{"formula": "Cd2Zn2Se3Te", "sg": "Cm", "case": "(010) slab, 6.3 Å film", "xc": "DFT (PBEsol)", "ionization energy [eV]": 5.62}
{"formula": "Al4Sb3As", "sg": "P-43m", "xc": "DFT (PBEsol)", "energy of formation [eV/atom]": -0.17}
{"formula": "Sn4SeS3", "sg": "Pm", "case": "2D sheet, 1 layer", "xc": "rev-vdW-DF2", "mean electron mass [m_e]": 0.20}
{"formula": "GeSb2Se4", "sg": "R3m", "case": "2D sheet, 1 layer", "xc": "WC", "remark": "doubtful", "ionization energy [eV]": 4.89}
{"formula": "Ta2WN3", "case": "(10-10)-cut slab, about 9 Å thick (on the ordered crystal's own axes)", "xc": "DFT (PBE)", "work function [eV]": 4.59}
{"formula": "LiMg2Ag", "sg": "Fm-3m", "case": "(110) slab, 11.8 Å film", "xc": "r2SCAN+rVV10", "remark": "doubtful: it includes the strain energy of another functional's geometry", "surface energy [J/m2]": 1.00}
{"formula": "GeSi4C4Sn", "sg": "Cm", "case": "V_C^{0} center (site 2 of 4), 30-atom cell", "xc": "DFT (PBEsol)", "mean outward shift of the defect site's first shell of neighbours [Å]": -0.044, "largest shift of a host atom [Å]": 0.446}
{"formula": "Bi2Sb4Se2Te7", "sg": "Cm", "case": "sheet, 1 layer", "xc": "PBE+D3(BJ)", "cleavage energy [J/m2]": 0.43}
{"formula": "LaNbO4", "sg": "I41/a", "case": "(001) surface, 11.7 Å film", "xc": "DFT (PBE)", "ionization energy [eV]": 6.91}
{"formula": "Al2PSb", "sg": "R3m", "case": "(11-20) slab, 8.3 Å film", "xc": "DFT (PBE)", "surface energy [J/m2]": 0.53}
{"formula": "fcc Ti", "case": "(001) slab, 8.2 Å film", "xc": "DFT (PBE)", "mean distance to the nearest neighbour [Å]": 2.757, "distance between the film's outermost nuclei [Å]": 6.212, "shortest distance between two atoms [Å]": 2.757}
{"formula": "InAl2P3", "sg": "P3m1", "case": "Sn_In center, under -2.4% of biaxial strain in the (0001) plane ({111} on the underlying cubic axes), 1 in 4", "xc": "revTPSS", "remark": "doubtful: it includes the strain energy of another functional's geometry", "substitution energy [eV]": 0.89}
{"formula": "hexagonal close-packed Al", "case": "(10-10) slab, 7.4 Å film", "experiment": "Al (fcc, Fm-3m): mean surface energy = 1.14 J/m²", "xc": "PET-MAD-S 1.6 (machine-learned potential)", "surface energy [J/m2]": 0.96}
{"formula": "ZrSnS2Se2", "sg": "P2/m", "case": "2D sheet, 3 layers", "xc": "PBE+D3(BJ)", "cleavage energy [J/m2]": 0.40}
{"formula": "WMoSeTe3", "sg": "P3m1", "case": "V_Mo^{0} center, 24-atom cell, from the pure elements", "xc": "MACE-MPA-0 (machine-learned potential)", "remark": "doubtful: it includes the strain energy of another functional's geometry", "defect formation energy [eV]": 2.68}
{"formula": "Ga2AlAs3", "sg": "Cm", "case": "As_Ga^{0} center, 30-atom cell", "xc": "DFT (PBE)", "mean outward shift of the defect site's first shell of neighbours [Å]": 0.113, "largest shift of a host atom [Å]": 0.123}